Calculated properties

Formula & System & Theory & Remark & Result \\
\hline
gaseous Cu(acac)(thf) & name: (acetylacetonato)(tetrahydrofuran)copper & PBE0-D3(BJ)//ωB97X-D3(BJ) & not checked against measurements; the double hybrid and the other functionals disagree & IP_vert 6.58 eV \\
gaseous TaF4(NiPr2) & name: (diisopropylamido)tetrafluorotantalum & PBE0-D3(BJ)//ωB97X-D3(BJ) & not checked against measurements & IP_vert 9.33 eV; E(neutral) − E(anion) with both at the neutral equilibrium geometry 0.22 eV; adiabatic electron affinity (AEA) 0.66 eV; negative-ion vertical detachment energy 1.44 eV \\
gaseous MgH(NiPr2) & name: (diisopropylamido)hydridomagnesium & B2GP-PLYP-D3(BJ)//ωB97X-D3(BJ) & not checked against measurements & IP_vert 7.28 eV; adiabatic IE 6.99 eV \\
gaseous Mn(NH2)(CO)3 & name: amidotricarbonylmanganese & PBE0-D3(BJ)//ωB97X-D3(BJ) & not checked against measurements & IP_vert 8.33 eV; E(neutral) − E(anion) with both at the neutral equilibrium geometry 1.31 eV \\
gaseous CuCl(thf) & name: chloro(tetrahydrofuran)copper & CCSD(T)//ωB97X-D3(BJ) & not checked against measurements; an electronic state is unsure & IP_vert 9.02 eV \\
gaseous Pt(MeCp)Me & name: methyl(methylcyclopentadienyl)platinum & CCSD(T)//ωB97X-D3(BJ) & not checked against measurements; a ground state's spin is unsure & IP_vert 7.58 eV; adiabatic IE 6.98 eV; E(neutral) − E(anion) with both at the neutral equilibrium geometry 0.88 eV; adiabatic electron affinity (AEA) for forming the rearranged anion 1.45 eV \\
gaseous NiH(iPr-amd) & name: (N,N'-diisopropylacetamidinato)hydridonickel & ωB97M-V//ωB97X-D3(BJ) & not checked against measurements; spin-contaminated & IP_vert 7.53 eV \\
gaseous Ti(OMe)4(NHMe2) & name: (dimethylamine)tetramethoxotitanium & r²SCAN-D4//ωB97X-D3(BJ) & not checked against measurements & IP_vert 8.24 eV; adiabatic electron affinity (AEA) 0.02 eV; negative-ion vertical detachment energy 0.55 eV \\
gaseous W(CO)4(PMe3) & name: tetracarbonyl(trimethylphosphine)tungsten & PBE0-D3(BJ)//ωB97X-D3(BJ) & not checked against measurements & IP_vert 7.45 eV; adiabatic IE 7.28 eV; E(neutral) − E(anion) with both at the neutral equilibrium geometry 1.41 eV; adiabatic electron affinity (AEA) 1.64 eV; negative-ion vertical detachment energy 1.91 eV \\
gaseous Cr(C2H4)(CO)4 & name: tetracarbonyl(ethylene)chromium & PBE0-D3(BJ)//ωB97X-D3(BJ) & not checked against measurements & IP_vert 7.83 eV; E(neutral) − E(anion) with both at the neutral equilibrium geometry 1.31 eV; adiabatic electron affinity (AEA) 1.64 eV; negative-ion vertical detachment energy 2.33 eV \\
gaseous Hf(vinyl)4 & name: tetravinylhafnium & CCSD(T)//ωB97X-D3(BJ) & not checked against measurements & IP_vert 9.32 eV; adiabatic ionization energy (rearranged cation) 5.73 eV; adiabatic electron affinity (AEA) 0.36 eV; negative-ion vertical detachment energy 0.57 eV \\
gaseous GaCl2(NiPr2) & name: dichloro(diisopropylamido)gallium & PBE0-D3(BJ)//ωB97X-D3(BJ) & - & IP_vert 8.24 eV \\
gaseous Ni(O2CH)2 & name: bis(formato)nickel & CCSD(T)//ωB97X-D3(BJ) & not checked against measurements; a ground state's spin is unsure & IP_vert 11.10 eV; E(neutral) − E(anion) with both at the neutral equilibrium geometry 1.25 eV; adiabatic electron affinity (AEA) 2.03 eV \\
gaseous Sn(allyl)Cl3 & name: (allyl)trichlorotin & CCSD(T)//ωB97X-D3(BJ) & not checked against measurements & IP_vert 9.88 eV; adiabatic IE 9.21 eV; E(neutral) − E(anion) with both at the neutral equilibrium geometry 0.43 eV; adiabatic EA with the anion optimized to a complex of weakly interacting fragments 1.95 eV; vertical detachment energy (VDE) of the anion as a loosely bound fragment complex 4.64 eV \\
gaseous MnEt(CO)5 & name: pentacarbonyl(ethyl)manganese & ωB97M-V//ωB97X-D3(BJ) & not checked against measurements; the double hybrid and the other functionals disagree & IP_vert 8.39 eV; adiabatic IE 7.82 eV \\
gaseous PdCpH & name: (cyclopentadienyl)hydridopalladium & r²SCAN-D4//ωB97X-D3(BJ) & not checked against measurements & IP_vert 7.39 eV; adiabatic ionization energy (rearranged cation) 6.53 eV; E(neutral) − E(anion) with both at the neutral equilibrium geometry 1.10 eV; adiabatic electron affinity (AEA) 1.49 eV \\